crystal, space group, method, interband contribution to ε_2 at 3 eV, interband contribution to ε_2 at 5 eV
ZrPd6Zn, No. 123, DFT (r2SCAN), 21, 6.5